Simulation summary

A surface O atom (bonded to 2 Al, and to Mo of the adsorbate; level with the adsorbate-free surface's top heavy atom) beside the adsorbed product of the step O-H* + MoOCl4 → O-MoOCl3* + HCl on hydroxylated α-Al₂O₃(0001) (15.3 bridging OH/nm²) (adsorption density 0.73 nm⁻²) was studied in r2SCAN ΔSCF on r2SCAN+rVV10 geometries (remark: its lab check passed, but had no case like this; the product may have lower forms), where its core-level O 1s binding energy (from the vacuum level of the adsorbate-free surface, calibrated to one measured line) equals 534.70 eV, its core-level O 1s binding-energy shift (relative to the substrate's own line) equals 0.46 eV, its initial-state part of the O 1s shift (relative to the substrate's own line) equals 1.20 eV and its final-state (screening) part of the O 1s shift (relative to the substrate's own line) equals -0.74 eV.
Within PBEsol ΔSCF on r2SCAN+rVV10 geometries, a surface O atom (bonded to Ga, Zn and In, and to In of the adsorbate; 1.9 Å below the adsorbate-free surface's top heavy atom) beside intact adsorbed In(NMe2)3 on bare a-InGaZnO₄ (adsorption density 0.86 nm⁻²) (remark: its lab check passed, but had no case like this; one small patch, and a learned potential made the glass) is found to have a core-level O 1s binding energy (from the vacuum level of the adsorbate-free surface, calibrated to one measured line) of 536.12 eV and a core-level O 1s binding-energy shift (relative to the substrate's own line) of 0.03 eV.
Within r2SCAN ΔSCF on r2SCAN+rVV10 geometries, a surface O atom (bonded to Si, and to Zr of the adsorbate; 0.8 Å below the adsorbate-free surface's top heavy atom) beside reacted ZrCl4 (split into Cl3Zr (on O) and Cl (on Si)) on dehydrated amorphous SiO₂ surface exposing strained silicon atoms and bearing 1.4 free OH groups per square nanometer (adsorption density 0.69 nm⁻²) (remark: its lab check passed, but had no case like this; one small patch, and a learned potential made the glass; the surface is metastable, as it has a lower form; other products may be lower) is found to have a core-level O 1s binding energy (from the vacuum level of the adsorbate-free surface, calibrated to one measured line) of 537.44 eV, a core-level O 1s binding-energy shift (relative to the substrate's own line) of -0.73 eV, an initial-state part of the O 1s shift (relative to the substrate's own line) of 0.06 eV and a final-state (screening) part of the O 1s shift (relative to the substrate's own line) of -0.79 eV.
Within HSE06 ΔSCF on r2SCAN+rVV10 geometries, a surface O atom (bonded to 2 La, and to Hf of the adsorbate; 0.3 Å below the adsorbate-free surface's top heavy atom) beside the adsorbed product of the step O-H* + Hf(NMe2)4 → O-Hf(NMe2)3* + HNMe2 on hydroxylated hexagonal La₂O₃(0001) (10.0 OH/nm²) (adsorption density 0.83 nm⁻²) (remark: its lab check passed, but had no case like this; one of several forms of this termination; the surface is metastable, as it has a lower form; the product may have lower forms; a little less sure, as it converged slowly) is found to have a core-level O 1s binding energy (from the vacuum level of the adsorbate-free surface, calibrated to one measured line) of 532.26 eV.
Within HSE06 ΔSCF on r2SCAN+rVV10 geometries, an O atom (bonded to N and Si of the surface; accepting 2 H bonds from N) of reacted atomic O (turned into H2NO (with NH2 from the slab, on Si)) on β-Si3N4(10-10) with 4.5 NH2 and 4.5 NH per nm² (coverage 0.76 per nm²) (remark: its lab check passed, but had no case like this; other products may be lower) is found to have a core-level O 1s binding energy (from the vacuum level of the adsorbate-free surface, calibrated to one measured line) of 536.87 eV.
Within PBEsol ΔSCF on r2SCAN geometries, an O atom (bonded to 2 Ti at 1.87 to 1.98 Å and 1 Hf at 2.03 Å; 1.6 Å into the monoclinic HfO2(010) from the electrode's outer plane) in a stack of monoclinic HfO₂(010) sandwiched between TiN(001) electrodes with an excess of 7.5 O atoms/nm² (remark: atoms' shifts narrowly missed their lab check; one small model of the interface; the oxide's binding energies are probably too high) is found to have a core-level O 1s binding energy (from the Fermi level, calibrated to one measured line) of 529.95 eV.
Within r2SCAN ΔSCF on r2SCAN+rVV10 geometries, an O atom (bonded to C and Si, and to Al of the surface; one of 2 alike) of intact adsorbed Si(OEt)4 on bare RuAl(110) (coverage 1.00 per nm²) (remark: its lab check passed, but had no case like this; at best metastable, as a reacted form is lower) is found to have a core-level O 1s binding energy (from the Fermi level, calibrated to one measured line) of 531.49 eV.
An O atom (bonded to H and C, and to Cu of the surface) of intact adsorbed iPrOH on clean Cu(111) (adsorption density 1.14 nm⁻²) was studied in r2SCAN ΔSCF on r2SCAN+rVV10 geometries, where its core-level O 1s binding energy (from the Fermi level, calibrated to one measured line) equals 532.70 eV.
An O atom (bonded to C) of gaseous butanal (isolated molecule) was studied in HSE06 ΔSCF on r2SCAN+rVV10 geometries, where its core-level O 1s binding energy (from the vacuum level, calibrated to one measured line) equals 538.20 eV and its core-level O 1s binding-energy shift (relative to O bonded to 2 H in gaseous H2O) equals -1.70 eV.
Within PBEsol ΔSCF on r2SCAN+rVV10 geometries, an O atom (bonded to Ru; accepting an H bond from O; one of 2 alike) of intact adsorbed RuO4 on monoclinic ZrO₂(1̄11) hydroxylated to 4.5 bridged OH groups/nm² (adsorption density 0.75 nm⁻²) (remark: its lab check passed, but had no case like this; a bond of the surface opens; less sure, as electrons probably drifted into a level that the hole pulls down) is found to have a core-level O 1s binding energy (from the vacuum level of the adsorbate-free surface, calibrated to one measured line) of 535.78 eV and a core-level O 1s binding-energy shift (relative to the substrate's own line) of 0.95 eV.
An O atom (bonded to 2 Al at 1.81 Å and 1 W at 2.12 Å; 2.1 Å into the amorphous Al2O3 from the electrode's outer plane) in a stack of W(110)/amorphous Al₂O₃/W(110) stack was studied in r2SCAN ΔSCF (remark: atoms' shifts narrowly missed their lab check; one small model of the interface; the stack has a lower, rebuilt form; the oxide's binding energies are probably too high), where its core-level O 1s binding energy (from the Fermi level, calibrated to one measured line) equals 530.45 eV.
An O atom (bonded to C and Ga; one of 6 alike) of gaseous tris(acetylacetonato)gallium (Ga(acac)3) (isolated molecule) was studied in PBEsol ΔSCF on r2SCAN+rVV10 geometries (remark: its lab check passed, but lacked some of these elements), where its core-level O 1s binding energy (from the vacuum level, calibrated to one measured line) equals 536.89 eV and its core-level O 1s binding-energy shift (relative to O bonded to 2 H in gaseous H2O) equals -3.01 eV.
Within HSE06 ΔSCF, the mean line of the regular O atoms inside the amorphous Al2O3 in a stack of Al₂O₃-covered GaN(0001) (remark: one small model of the interface; the glass has partly ordered) is found to have a core-level O 1s binding energy (from the valence band maximum of GaN, calibrated to one measured line) of 529.45 eV.
Within HSE06 ΔSCF on r2SCAN+rVV10 geometries, an O atom (in HMgO; bonded to H and Mg) of the adsorbed product of the step O-Mg(C5H5)* + H2O → O-Mg(OH)* + CpH (earlier: MgCp2 binds at O-H and loses Cp as CpH) on OH-terminated MgO(111) with a bridging OH density of 13.1 nm⁻² (adsorption density 1.09 nm⁻²) (remark: its lab check passed, but had no case like this; the product may have lower forms) is found to have a core-level O 1s binding energy (from the vacuum level of the adsorbate-free surface, calibrated to one measured line) of 533.53 eV and a core-level O 1s binding-energy shift (relative to the substrate's own line) of 1.44 eV.
An O atom (bonded to H and C) of intact adsorbed acetic acid on clean Rh(111) (adsorption density 1.01 nm⁻²) was studied in RPBE ΔSCF on r2SCAN+rVV10 geometries, where its core-level O 1s binding energy (from the Fermi level, calibrated to one measured line) equals 533.04 eV.
A surface O atom (bonded to 3 Hf, and to Cl of the adsorbate; 2.5 Å below the adsorbate-free surface's top heavy atom) beside intact adsorbed ClF3 on amorphous HfO₂ with 6.7 OH groups/nm² (adsorption density 0.84 nm⁻²) was studied in PBEsol ΔSCF on r2SCAN+rVV10 geometries (remark: its lab check passed, but had no case like this; one small patch, and a learned potential made the glass; at best metastable, as a reacted form is lower), where its core-level O 1s binding energy (from the vacuum level of the adsorbate-free surface, calibrated to one measured line) equals 535.35 eV and its core-level O 1s binding-energy shift (relative to the substrate's own line) equals 0.84 eV.